Calculated properties

According to GGA-PBEsol, SrAg$_2$Se$_2$ in P$\bar{3}$m1 has an electron effective mass of 0.07 m_e.